Calculated properties

uncovered Ir(111) surface, reaction AlMe2(OiPr) → AlMe(OiPr)* + Me* (dissociative adsorption), 1.02 nm² cell; r2SCAN+rVV10; R(Al-C) in the transition-state geometry, bond broken 2.66 Å; lower bound on the imaginary frequency of the transition state 87 cm^-1